First-principles data

Neutral V(Sc) in AlIrSc2 in Fm-3m (32-atom cell, from the pure elements) was studied in GGA-PBEsol, where its defect formation energy equals 0.87 eV. Within rVV10, Sc(Sr) in SrH4N2 in Fddd (1 in 4) (remark: doubtful) is found to have a net spin moment of the cell of 0.001 μB and a largest spin moment on one atom of 0.000 μB.